{"compound": "glassy InGaZnO4", "system": "24 Ga atoms, no defects, quench #2", "method": "HSE06 on r2SCAN geometries", "remark": "such values missed their lab check; a learned potential made the glass", "mean absolute ⁷¹Ga quadrupolar coupling constant C_Q over all sites [MHz]": 18.6, "magnitude of the ⁷¹Ga quadrupole coupling constant C_Q averaged over the 17 atoms with 4 O nearest neighbors [MHz]": 18.8, "magnitude of the ⁷¹Ga quadrupole coupling constant C_Q averaged over the 7 atoms with 5 O nearest neighbors [MHz]": 18.1}
{"compound": "Si-H bond cleavage in SiH(GeH3)2-H (SiGe cluster model) by aqueous HF2⁻", "system": "3 additional explicit H₂O, etchant at 1 mol L⁻¹, associative reaction path", "method": "LC-ωPBE-D3(BJ)/SMD//B3LYP-D4", "remark": "this method missed its lab check", "largest free energy barrier at 25 °C measured from the reactants or any preceding minimum [kJ/mol]": 85.7, "log10 of the per-bond transition state theory rate in s⁻¹ at 25 °C in 1 M etchant": -2.2}
{"compound": "Si", "space_group": "Fd-3m", "system": "sheared along [11-2] on (111), cell otherwise free to relax", "method": "RPBE", "remark": "not checked against measurements", "engineering shear strain γm corresponding to the stress maximum [%]": 28}
{"compound": "bare wurtzite ZnO(10-10)", "system": "ordered monolayer of the phosphonic acid C8H19O3P (R-PO(OH)2 → RPO3H* + H*, R = octyl, H* on a surface anion), Γ = 3.98 molecules nm⁻², 2/cell", "method": "optB88-vdW on rev-vdW-DF2 geometries", "remark": "this kind of calculation missed its lab check; such changes were mostly too negative; a proton has passed between the heads, so the equation gives their average form", "ΔΦ (vacuum level shift, no band bending) [eV]": -0.28}
{"compound": "gaseous As(O)H2", "system": "name: dihydridooxoarsenic", "method": "ωB97M-V//ωB97X-D3(BJ)", "oxygen 2p content of the orbital containing the added electron in the relaxed negative ion [%]": 63, "arsenic 4p content of the orbital containing the added electron in the relaxed negative ion [%]": 16, "hydrogen 1s content of the orbital containing the added electron in the relaxed negative ion [%]": 10, "arsenic 4s content of the orbital containing the added electron in the relaxed negative ion [%]": 7, "root-mean-square (RMS) radius of the orbital occupied by the extra electron in the geometry-optimized anion [Å]": 1.7}
{"compound": "amorphous HfO2 with 6.7 OH/nm²", "system": "inhibitor layer of butylphosphonic acid (bound by BuPO3H2 + OH* → PC4H10O3* + H2O), A = 1.19 nm², θ = 0.8 molecules nm⁻²", "method": "r2SCAN+rVV10", "remark": "one patch of a glass that a learned potential made; sensitive to the site; some protons have moved", "HOMO level of the slab relative to vacuum [eV]": -5.68, "lowest unoccupied level of the slab relative to vacuum [eV]": -1.39}
{"compound": "polar o-HfO2 with 3.12% of the cations replaced by Mg and 1.56% of the O sites left vacant as compensation", "system": "zero external stress, single Hf31MgO63 SQS cell, lowest-lying free (unconstrained) switching path found, 32-f.u. cell", "method": "HSE06 on r2SCAN+rVV10 geometries", "remark": "not checked against measurements", "ΔEsw (switching barrier) [meV per formula unit]": 63.9}
{"compound": "atomic H adsorbed on Si-terminated C54-TiSi2(111) precovered with 17.6 Ti per nm²", "system": "cell cross-section 1.36 nm^2", "method": "RPBE//rev-vdW-DF2", "remark": "the same calculation in rev-vdW-DF2 missed its lab check on clean surfaces; the program warned about an electronic state", "formation energy with H2(g) as the reference state [eV]": -0.73, "coverage-induced change in adsorption energy from the clean surface (positive if weaker) [eV]": -0.61}
{"compound": "SiO2 on (001) silicon (model 2)", "system": "O atom (bonded to 2 Si at 1.62 to 1.64 Å with an angle of 144°; 3.5 Å from the defect's centre; 2.8 Å into the Si from the interface) at a regular Si-Si bond with added H (charge 0; spin moment 1 μB; 1.8 Å into the Si from the interface) in a stack", "method": "r2SCAN ΔSCF on HSE06 geometries", "remark": "atoms' shifts narrowly missed their lab check; one small model of the interface; the mean of any spin-split line; atoms move off their sites; the passivant doesn't stay bonded at the defect; the named bond stays whole, and another breaks; includes this model's interface dipole", "O 1s XPS peak shift toward higher binding energy from the average position inside the amorphous SiO2 before the defect is introduced [eV]": -1.61}
{"compound": "Ce-substituted HfO2 with the tetragonal P42/nmc structure and an Ce cation fraction of 6.25%", "system": "on a (111) polar-phase template at -3% epitaxial strain, in its own energetically favored orientation, one Hf30Ce2O64 quasirandom configuration", "method": "LDA", "remark": "not checked against measurements; the tetragonal cell is distorted, and is tetragonal only on average", "calculated bandgap energy (counting any defect levels) [eV]": 2.22}
{"compound": "0.25 ML O(fcc)/Ir(111)-(2×2)", "system": "N atom (bonded to 2 C and Ti; one of 2 alike) of intact adsorbed Ti(NMe2)4, adsorption density 0.98 nm⁻²", "method": "PBEsol ΔSCF on r2SCAN+rVV10 geometries", "remark": "its lab check passed, but had no case like this; partly dissociated, with a bond stretched by over 18%", "N 1s binding energy (referenced to the Fermi level, calibrated to one measured line) [eV]": 397.66}
{"compound": "the gas-phase ligand exchange Co(CH2CHCH2)(CO)3 + AlH3 → CoH(CO)3 + AlH2(CH2CHCH2)", "method": "transition-state theory with Eckart tunneling on ωB97M-V//ωB97X-D3(BJ)", "remark": "not checked against measurements", "log10 of the fraction of collisions leading to reaction at 100 °C (high-pressure limit)": -9.9, "log10 of the fraction of collisions leading to reaction at 200 °C (high-pressure limit)": -8.6, "log10 of the fraction of collisions leading to reaction at 300 °C (high-pressure limit)": -7.8, "log10 of the fraction of collisions leading to reaction at 400 °C (high-pressure limit)": -7.1}
{"compound": "orthorhombic Y3Ge5", "system": "r²SCAN geometry, a < c < b setting", "method": "r2SCAN", "⟨vF⟩ [×10⁵ m/s]": 4.51}
{"compound": "free pair of neutral potassium and indium atoms", "system": "head-on impact, CM-frame energies, lowest electronic state obtained", "method": "scalar-relativistic ωB97M-V", "remark": "not checked against measurements", "internuclear separation at closest approach for E = 1 eV [Å]": 2.407, "internuclear separation at closest approach for E = 3 eV [Å]": 2.116, "internuclear separation at closest approach for E = 10 eV [Å]": 1.756, "internuclear separation at closest approach for E = 30 eV [Å]": 1.436, "internuclear separation at closest approach for E = 100 eV [Å]": 1.102, "internuclear separation at closest approach for E = 300 eV [Å]": 0.832}
{"compound": "Ru(0001)/β-Si3N4(0001) CSL heterointerface containing O", "system": "1 solute per 1.58 nm², 25:3 surface unit cell match, twist angle 30°, Si3N4 strain 2.6% and 2.6%", "method": "PBEsol", "remark": "the same calculation in r2SCAN missed its lab check; an idealized interface, with no sites tried inside the Si3N4", "Rice-Wang ΔW_sep per solute, solute retained on the cleaved Ru surface (< 0 embrittling) [eV]": -1.27}
{"compound": "unimolecular decomposition of NbO(NH2)2(g) to Nb(NH2)2(g) and O(g)", "method": "CCSD(T)//ωB97X-D3(BJ)", "remark": "not checked against measurements; some of this molecule's thresholds have a large triples correction", "ΔE_diss(0 K) [eV]": 7.99}
{"compound": "the gas-phase reaction Sc(OEt)3 → Sc(OH)(OEt)2 + C2H4", "method": "transition-state theory on r2SCAN-D4//PBE0-D3(BJ)", "remark": "not checked against measurements", "log10 k_uni (s⁻¹) in the high-pressure limit at 200 °C": -16.0, "log10 k_uni (s⁻¹) in the high-pressure limit at 300 °C": -10.8, "log10 k_uni (s⁻¹) in the high-pressure limit at 400 °C": -7.2}
{"compound": "extra lanthanum atom in phosphosilicate glass with a 1:8 P-to-Si ratio", "system": "+3 charge state, Fermi level at the middle of the gap, averaged over supercells using the most stable site in each", "method": "HSE06 on r2SCAN geometries", "remark": "not checked against measurements; the glass is a bond-switching model", "insertion energy relative to an isolated La atom [eV]": -5.81}
{"compound": "subsurface interstitial F under the Al-terminated γ-TiAl(110) surface", "system": "indices of the four-atom cell, 1.5 F atoms/nm², most stable site 2.15 to 5 Å deep", "method": "r2SCAN+rVV10 on rescaled rev-vdW-DF2 geometries", "remark": "the same calculation in rev-vdW-DF2 missed its lab check on pure metals; the slab may have a lower magnetic state", "reaction energy for HF(g) → F(absorbed) + ½ H2(g) (negative if exothermic) [eV]": 0.85, "energy relative to the adsorbed state F* [eV]": 2.46}
{"compound": "free pair of neutral beryllium and chromium atoms", "system": "head-on impact, CM-frame energies, lowest electronic state obtained", "method": "scalar-relativistic r2SCAN", "remark": "not checked against measurements", "internuclear separation at closest approach for E = 1 eV [Å]": 1.732, "internuclear separation at closest approach for E = 3 eV [Å]": 1.518, "internuclear separation at closest approach for E = 10 eV [Å]": 1.170, "internuclear separation at closest approach for E = 30 eV [Å]": 0.899, "internuclear separation at closest approach for E = 100 eV [Å]": 0.668, "internuclear separation at closest approach for E = 300 eV [Å]": 0.4618}
{"compound": "Mo(CO)2 on Si-terminated tetragonal MoSi2(112)", "method": "optB88-vdW//rev-vdW-DF2", "remark": "the same calculation in rev-vdW-DF2 missed its lab check", "ΔE_form (ref. Mo(s), CH4(g), H2O(g), H2(g)) [eV]": 2.10}
{"compound": "SrZn2Ge2", "space_group": "I4/mmm", "system": "r2SCAN structure", "method": "HSE06", "product of bulk resistivity and electron mean free path for current along a, with constant mean free path [×10⁻¹⁶ Ω m²]": 29.6, "(ρ₀λ)_c, constant mean free path [×10⁻¹⁶ Ω m²]": 42.0, "ρ0λ from the directionally averaged conductivity in the constant-mean-free-path approximation [×10⁻¹⁶ Ω m²]": 32.8}
{"compound": "SiI2OC(CH3)(CHC(CH3)(O))(a) → acac(a) + SiI2(a) on NiSi (111) with Ni/Si termination", "system": "acac: acetylacetonate", "method": "harmonic transition-state theory on rev-vdW-DF2", "remark": "this method missed its lab check on barriers; the surface itself rearranges; a bond is so stretched that an adsorbate may be little more than its pieces", "common logarithm of the rate constant of the back reaction in s⁻¹ per site, at 300 °C and unit coverages": 3.6}
{"compound": "zinc-blende GaAs", "system": "vacancy on the As sublattice (V(As)), spin magnetic moments of 1 and 0 μB in charge states 0 and -1, respectively", "method": "DD-r2SCAN", "remark": "one charge is never the lowest (negative U); one vibration describes it poorly; from an extrapolated curve; such values missed their lab check", "Huang-Rhys parameter for charge state 0, from the relaxed geometry of charge state -1": 51}